Cd4Hg2S3Se3 (P3m1); MACE-MPA-0 (machine-learned potential); bulk modulus 44 GPa
AlIn5N4P2 (Cm); HSEsol; calculated energy gap 0.00 eV
InB5As2Sb4 (P3m1); HSE06; calculated energy gap 0.00 eV
InScSn (F-43m); PET-MAD-S 1.6 (machine-learned potential) (remark: doubtful: the cell is unstable against strain in DFT); elastic modulus C11 27.31 GPa; elastic modulus C12 73.57 GPa; elastic modulus C44 -22.43 GPa
BiFO (Fddd); PBEsol; energy relative to the P4/nmm phase 23.82 meV/atom
AlN2Y (R-3m), on the lattice of ScAlN2; PBE (remark: without LO-TO splitting); highest optical phonon frequency at Γ 724 cm-1
TiPI (P3m1), on the lattice of ZrPI; vdW-DF2 (remark: without LO-TO splitting); highest optical phonon frequency at Γ 276 cm-1
Ru4GeSi (P-6m2); PBEsol (remark: doubtful: it includes the strain energy of another functional's geometry); enthalpy of formation -0.04 eV/atom
Ir2Pd (I4/mmm), -4.5% uniaxial strain along [001]; PBE; calculated energy gap 0.00 eV
Ag6GaSn (Pmm2); PET-MAD-S 1.6 (machine-learned potential); enthalpy of formation 0.02 eV/atom
LaO3Sc (R32); SevenNet-l3i5 (machine-learned potential); Voigt–Reuss–Hill shear modulus 49.81 GPa; Young's modulus (Voigt–Reuss–Hill average) 132.4 GPa; elastic modulus C11 236.4 GPa; elastic modulus C12 130.2 GPa; elastic modulus C13 83.94 GPa; elastic modulus C33 147.0 GPa
Co4KNaSe4 (C2/m); SevenNet-l3i5 (machine-learned potential) (remark: without LO-TO splitting); highest optical phonon frequency at Γ 232 cm-1